First-principles data

Q: What does RPBE give for Sn6Ge3PbSi2 [C2]?
A: The DOS within ~0.4 eV of EF is 0.081 states/eV per atom.

Task: estimate the LDA result for La2Sb [I4/mmm].
Answer: DOS within ~0.4 eV of EF 1.129 states/eV per atom

As measured, MnS (α, Fm-3m) has an ordered moment of 5 μB (for Mn, low temperature, neutron diffraction).
Q: What does r2SCAN give for MnS [Fm-3m]?
A: The DOS within ~0.4 eV of EF is 0.125 states/eV per atom, the spin polarisation in the vicinity of the Fermi level is 16.99 % and the largest on-site spin moment is 4.459 μ_B.

Task: estimate the TPSS result for CeMg2Si2-type Pd2BaAs2.
Answer: DOS within ~0.4 eV of EF 0.554 states/eV per atom

Task: estimate the SCAN result for FeB4 (iron tetraboride) [Pnnm].
Answer: DOS within ~0.4 eV of EF 0.332 states/eV per atom

Task: estimate the PBE result for Y_Zr in WZrC [P3m1] (substitution level 1/9).
Answer: DOS within ~0.4 eV of EF 0.619 states/eV per atom

Task: estimate the PBEsol result for MnFeCo5Ni [P4/mmm].
Answer: DOS within ~0.4 eV of EF 1.388 states/eV per atom, spin polarisation in the vicinity of the Fermi level -2.44 % and largest on-site spin moment 2.585 μ_B

Q: What does PBEsol give for Ag_Zn in C15 Zn2Zr [Fd-3m] (substitution level 1/16) (remark: doubtful)?
A: The DOS within ~0.4 eV of EF is 0.964 states/eV per atom.

Q: What does r2SCAN give for Ga8CoY2 [Cmmm]?
A: The DOS within ~0.4 eV of EF is 0.294 states/eV per atom.

Task: estimate the LDA result for Cl_Se (next to 2 Sn and 1 Ta) in SnTaS2Se2 [Pm] (substitution level 1/8).
Answer: DOS within ~0.4 eV of EF 0.306 states/eV per atom

Q: What does r2SCAN give for V_Si× (next to 4 Si) in Si3C [P-4m2] (cell size N_atoms = 32)?
A: The DOS within ~0.4 eV of EF is 0.070 states/eV per atom.

Q: What does PBE give for Zr_V× in VTiZrN3 [P3m1] (cell size N_atoms = 24)?
A: The DOS within ~0.4 eV of EF is 0.472 states/eV per atom, the spin polarisation in the vicinity of the Fermi level is 2.86 %, the total magnetic moment per cell is 0.426 μ_B and the largest on-site spin moment is 0.131 μ_B.